DFT results

When an In atom (bonded to 5 O and 1 H; to 5 O without the defect; 2.33 Å from the defect) at interstitial H (charge -1; as H on metal; nearest metals In at 1.9 Å, In at 1.9 Å, In at 2.3 Å, In at 3.0 Å and Zn at 3.6 Å) in a-In-Zn-O (cation ratio In:Zn = 5:1) is calculated with HSE06 on r2SCAN geometries (remark: such values missed their lab check, which had only other elements; a learned potential made the glass; usually not the lowest form at this charge), the ¹¹⁵In NMR quadrupolar coupling parameter C_Q is -334 MHz.

We ran LAK on r2SCAN geometries on an In atom (bonded to 6 O; 3.08 Å from the defect) at an O vacancy with one H 2.2 Å away (charge -1; as H on metal; the missing O was bonded to 1 In, 1 Ga and 2 Zn; the metals nearest to the vacant site are Ga at 1.7 Å, Zn at 1.8 Å, Zn at 2.3 Å, In at 2.4 Å and Zn at 2.9 Å) in amorphous InGaZnO₄ cooled from the melt at 3 K/ps (remark: such values missed their lab check, which had only other elements; a learned potential made the glass; metals trap two of the electrons, and in HSE06 such forms are almost never as stable as charge +1) and found that its ¹¹⁵In NMR quadrupolar coupling parameter C_Q is 102 MHz.